Simulation summary

Within DFT (LDA), Mo6ScCo17 (C2) is found to have a DOS near EF (about ±0.4 eV) of 1.027 states/eV per atom.
YSc3Te8 (C2) was studied in DFT-PBEsol, where its DOS near EF (about ±0.4 eV) equals 0.369 states/eV per atom and its energy relative to the composition-weighted average of ScTe2 and YTe2 in their Immm forms equals 8.065 meV atom⁻¹.
Within TM, Mg4In3 (P6_3/m) is found to have a DOS near EF (about ±0.4 eV) of 0.406 states/eV per atom.
Substitutional In on the Al site (In_{Al}) (site 1 of 3) in Pt2NiAl3 (R3m) (site fraction 1/12) was studied in HLE17, where its DOS near EF (about ±0.4 eV) equals 0.462 states/eV per atom.
Mg15AlPt8 (Imm2) was studied in r2SCAN+D3(BJ), where its DOS near EF (about ±0.4 eV) equals 0.301 states/eV per atom.
Zr6AuSn (Pm-3) was studied in optB86b-vdW, where its DOS near EF (about ±0.4 eV) equals 0.882 states/eV per atom.
Within DFT (r2SCAN), Fe substituting for Si in Cr3Si (Pm-3n) (1 in 8) is found to have a DOS near EF (about ±0.4 eV) of 0.672 states/eV per atom, an electron spin polarization in an energy window around EF of -2.71 %, a total magnetization of the cell of 3.093 μ_B and a highest spin magnetic moment among all atomic sites of 2.528 μ_B.
Within optB88-vdW, Ti5Ge3 (P6_3/mcm) is found to have a DOS near EF (about ±0.4 eV) of 0.782 states/eV per atom.
Within DFT-PBEsol, a neutral Mg-on-Au antisite (site 4 of 5) in MgAu14Al (P4/mmm) (32-atom cell) is found to have a DOS near EF (about ±0.4 eV) of 0.305 states/eV per atom.
Pt5SnSb (P4/mmm) was studied in r2SCAN+D3(BJ)-ATM, where its DOS near EF (about ±0.4 eV) equals 0.353 states/eV per atom.
Ca2Ir3AuGe4 (P-4m2) was studied in hybrid DFT (HSE06), where its DOS near EF (about ±0.4 eV) equals 0.463 states/eV per atom.
ordered Hf0.75Ti0.25S (Fmm2) was studied in DFT-PBEsol, where its DOS near EF (about ±0.4 eV) equals 0.175 states/eV per atom and its energy relative to the composition-weighted average of TiS and HfS in their P-6m2 forms equals 11.96 meV atom⁻¹.
Substitutional Ni on the Co site (Ni_{Co}) in YTi2Co2 (I4/mmm) (site fraction 1/10) was studied in DFT-PBEsol, where its DOS near EF (about ±0.4 eV) equals 0.830 states/eV per atom.
Neutral antisite Rh on the Ru sublattice (Rh_{Ru}) in RuRh2Pt (I-4m2) (simulation box of 32 atoms) was studied in DFT (r2SCAN), where its DOS near EF (about ±0.4 eV) equals 1.216 states/eV per atom.
Substitutional Sc on the Y site (Sc_{Y}) (site 3 of 3) in MgY3Ag4 (P4/mmm) (site fraction 1/12) was studied in DFT-PBEsol, where its DOS near EF (about ±0.4 eV) equals 0.741 states/eV per atom.
Within DFT-PBEsol, neutral antisite Ti on the Pd sublattice (Ti_{Pd}) (next to 8 Pd and 4 Ti) in TiPd6In (P4/mmm) (simulation box of 32 atoms) is found to have a DOS near EF (about ±0.4 eV) of 0.449 states/eV per atom.
Cd substituting for Zn (site 2 of 3) in Ba2Au3Zn4Sn (C222) (1 in 12) was studied in r2SCAN+rVV10, where its DOS near EF (about ±0.4 eV) equals 0.476 states/eV per atom.
Within DFT (LDA), a neutral Ti vacancy (V_{Ti}) in TiAl2 (I4/mmm) (simulation box of 27 atoms) is found to have a DOS near EF (about ±0.4 eV) of 0.694 states/eV per atom.
Within DFT-PBEsol, rhombohedral bismuth (R-3m) (remark: doubtful) is found to have a DOS near EF (about ±0.4 eV) of 0.250 states/eV per atom.
A neutral H interstitial in Ti5Ru6Al (Immm) (24-atom cell) was studied in hybrid DFT (HSE06), where its DOS near EF (about ±0.4 eV) equals 0.143 states/eV per atom.
Within DFT-PBEsol, a neutral C vacancy (V_{C}) (site 2 of 4) in ordered W1.5Mo0.5C (P2/m) (simulation box of 36 atoms) is found to have a DOS near EF (about ±0.4 eV) of 0.497 states/eV per atom.
YPdAuIn (F-43m) was studied in MS-PBEl, where its DOS near EF (about ±0.4 eV) equals 0.469 states/eV per atom.
Within r2SCAN+SOC, NiCuZnAl (P4mm) is found to have a DOS near EF (about ±0.4 eV) of 0.340 states/eV per atom.
A neutral Ag vacancy (V_{Ag}) in Ag2TcI6 (R-3) (simulation box of 36 atoms) was studied in optB88-vdW, where its DOS near EF (about ±0.4 eV) equals 0.902 states/eV per atom.
Within DFT (r2SCAN), substitutional Ni on the Zn site (Ni_{Zn}) (5-fold site) in Ca3Cu3Zn8 (C2/m) (site fraction 1/16) is found to have a DOS near EF (about ±0.4 eV) of 0.413 states/eV per atom.
Cu substituting for Sn in SnZrNb2S8 (P3m1) (1 in 4) was studied in vdW-DF2, where its DOS near EF (about ±0.4 eV) equals 0.441 states/eV per atom.
Pt5CdP (P4/mmm) was studied in hybrid DFT (HSE06), where its DOS near EF (about ±0.4 eV) equals 0.312 states/eV per atom.
Within DFT (LDA), substitutional Zn on the Ga site (Zn_{Ga}) (5-fold site) in CaNiGa6 (P4/mmm) (site fraction 1/24) (remark: doubtful: the average over energy may be far from the value at the Fermi level itself, and can even change the other way) is found to have a DOS near EF (about ±0.4 eV) of 0.280 states/eV per atom.
Within DFT (LDA), a neutral native Sb interstitial (Sb_{i}) in Sn6Sb2TeSe3 (P-1) (simulation box of 36 atoms) is found to have a DOS near EF (about ±0.4 eV) of 0.347 states/eV per atom.
Y2ScWHf3N8 (C2/m) was studied in OFR2, where its DOS near EF (about ±0.4 eV) equals 0.303 states/eV per atom.
W substituting for Al in B2 RuAl (Pm-3m) (1 in 16) was studied in r2SCAN+SOC, where its DOS near EF (about ±0.4 eV) equals 0.668 states/eV per atom.
Within TM, P substituting for S in 2H-NbS2 (P63/mmc) (6.25% P) (remark: doubtful: the cells may differ in a second way, such as a distortion that only some of them made, so their differences needn't come from the stated change) is found to have a DOS near EF (about ±0.4 eV) of 0.540 states/eV per atom.